DFT results

Task: estimate the WC result for orthorhombic NiCoSi2 (Pmc2_1) (under biaxial strain of +1% in the (001) plane).
Answer: density of electronic states g(E) within roughly 0.2 eV on either side of the Fermi level 0.336 states/eV per atom

Task: estimate the optPBE-vdW result for hexagonal BiIn2Pd6Sb (P-6m2) (using the Ni6In2BiSb cell parameters).
Answer: density of electronic states g(E) within roughly 0.2 eV on either side of the Fermi level 0.414 states/eV per atom